When N on O's site in amorphous InGaZnO4 (at an O site originally bonded to Zn at 1.97 Å, In at 2.06 Å, In at 2.20 Å, In at 2.21 Å) is calculated with HSE06 (relaxed in HSE06) (remark: a learned potential made the glass; not checked against measurements, and a related check on crystals missed; the RPA puts such levels lower in energy; one site in one model), the transition level below conduction band (+1/-1) is 1.45 eV.